Calculated properties

formula; space group; theory; interband ε2 (0.5 eV); interband ε2 (0.75 eV); interband ε2 (1 eV); interband ε2 (1.25 eV); interband ε2 (1.5 eV); interband ε2 (2 eV)
SrRhAg; Imma; r2SCAN; 47; 34; 27; 27; 24; 17